Crystal; Space group; Theory; Mixing energy relative to Ge3Si2C and Sn3Si2C in the Imm2 structure [meV per atom]
SnGe2Si2C; P1; HSE06; -4.174